Computed values

LaLuO3 (P21/m, #11), (010) face, film 7.5 angstroms in thickness | HSE06@PBE | theoretical smallest valence-to-conduction band gap at the same k-point: 4.749 eV [experiment: bulk LaLuO3 (perovskite, Pnma): optical gap = 5.6 eV]
Zr, film, in (111) orientation,, with a thickness of about 10 Å | PW91 | density of electronic states g(E) within roughly 0.2 eV on either side of the Fermi level: 1.520 states/eV per atom
D024 HfPd3 (P63/mmc, #194), neutral Pd_Hf (site 2 of 2), 32 atoms per supercell | GGA-PBEsol | density of electronic states g(E) within roughly 0.4 eV on either side of the Fermi level: 0.304 states/eV per atom
TiMo2S4 (C2/m, #12), (010) face, film 6.3 angstroms in thickness | PET-OMAD-S (machine-learned potential) | surface formation energy: 1.10 J/m2